Computed values

Ta3NbCo2 in Fmm2 was studied in PET-OMat-S (machine-learned potential), where its Hill shear modulus equals 65.53 GPa, its Young's modulus (Voigt–Reuss–Hill average) equals 177.9 GPa, its Poisson's ratio (Voigt–Reuss–Hill average) equals 0.358, its isotropic aggregate V_P equals 4.705 km s⁻¹, its polycrystalline transverse sound velocity equals 2.213 km s⁻¹ and its Debye temperature (elastic) equals 296.9 K. Sn5Se7 in C2/m was studied in GGA-PBEsol, where its incompressibility equals 39 GPa. monoclinic MgK₂GeSeS₃ in Cm was studied in vdW-DF2, where its cell volume per atom equals 26.7 Å3/atom. Within vdW-DF3-opt2, rhombohedral W₅Nb₂ in R3̄m (-0.5% (0001) biaxial strain) is found to have a near-Fermi-level density of states (DOS, window half-width ≈ 0.2 eV) of 0.412 states/eV per atom, a strain energy of 1.357 meV per atom and an average in-plane stress (σ_xx + σ_yy)/2 (tensile > 0) of -2.073 GPa. Within LDA, tetragonal Al₂CaTe₄ in P4/nbm is found to have a hole effective mass (harmonic mean over directions) of 0.488 m_0. Within GGA-PBEsol, tetragonal indium(III) arsenate (InAsO₄) in I4₁/a is found to have a static ε_r of 16.8. Within r²SCAN, rhombohedral B₅P₂As₂Sb in R3m (remark: without LO-TO splitting) is found to have a top zone-centre optical mode of 770 cm-1. Within HSEsol, tetragonal Fr₂AsOCl₄F in I4mm (-2.4% [001] uniaxial strain, lateral dimensions fixed) (remark: without LO-TO splitting) is found to have a top zone-centre optical mode of 873 cm-1.